DFT results

With r2SCAN+rVV10, we obtain for a single Cu adatom on Mo(110) with Ge in a quarter of its top layer (remark: the added element's arrangement is assumed) a shortest distance to an Ge atom at the transition state of the lowest-barrier hop of 2.36 Å, a z<sub>TS</sub> − z<sub>top</sub>(clean) for the lowest-barrier hop of 1.75 Å, a Bader charge at the saddle point for the most favorable hop of -0.13 e and a magnitude of the adatom's Hirshfeld spin moment at the transition state of the lowest-barrier hop of 0.00 μ_B.